Simulation summary

ωB97X-D3(BJ) predicts that gaseous Ni(CO)3(CNMe)⁻ (doublet, in loosely held pieces, anion of: tricarbonyl(methyl isocyanide)nickel) has a shortest Ni-C distance of 1.773 Å.